Computed values

With r2SCAN, we obtain for CuCrHfS4 [P2/m] a minimum Cu–S interatomic distance of 2.18 Å, a minimum Cr–S interatomic distance of 2.42 Å and a minimum Hf–S interatomic distance of 2.53 Å.
With r2SCAN, we obtain for RhPt3Ge4 [Pm] a minimum Pt–Ge interatomic distance of 2.45 Å and a minimum Rh–Ge interatomic distance of 2.45 Å.